First-principles data

| Crystal | Case | Functional | Remark | Result |
|---|---|---|---|---|
| 2-atom Ni cluster on bare β-Si3N4(0001) | lowest-energy structure found, unreacted with the surface | DFT (PBEsol) | the same calculation in r2SCAN+rVV10 missed its lab check; the surface is metastable, as it has a lower form | binding energy per atom relative to isolated adatoms (positive = bound) -0.04 eV; single-atom removal energy, referenced to an isolated adatom on the surface -0.08 eV; ΔE per atom relative to bulk metal 0.38 eV; cohesive energy per atom of the adsorbed cluster, including its bonding to the surface, vs. free atoms (positive = bound) 5.08 eV |
| a 3-atom Cu cluster on TiN(111), with a full layer of O in the places of the next N | lowest form found, unreacted with the surface | RPBE | the same calculation in r2SCAN+rVV10 missed its lab check; an idealized termination | binding energy per atom relative to isolated adatoms (positive = bound) 0.74 eV; single-atom removal energy, referenced to an isolated adatom on the surface 1.68 eV; ΔE per atom relative to bulk metal 1.22 eV; cohesive energy per atom of the adsorbed cluster, including its bonding to the surface, vs. free atoms (positive = bound) 1.82 eV |
| adsorbed rhodium cluster of 2 atoms on clean monoclinic HfO2(-111) | lowest-energy structure found, unreacted with the surface | DFT (PBEsol) | the same calculation in r2SCAN+rVV10 missed its lab check; rests on an intact structure that is metastable against reacting with the surface | binding energy per atom relative to isolated adatoms (positive = bound) 0.83 eV; single-atom removal energy, referenced to an isolated adatom on the surface 1.66 eV |
| Ni_2 adsorbed on F-covered α-cristobalite SiO2(101) (4.9 F/nm²) | lowest-energy structure found, unreacted with the surface | DFT (PBEsol) | the same calculation in r2SCAN+rVV10 missed its lab check; an atom lies within the surface; includes the cost of raising sunken adatoms to the surface; rests on an intact structure that is metastable against reacting with the surface; the flat form isn't level | binding energy per atom relative to isolated adatoms (positive = bound) 0.26 eV; single-atom removal energy, referenced to an isolated adatom on the surface 0.51 eV |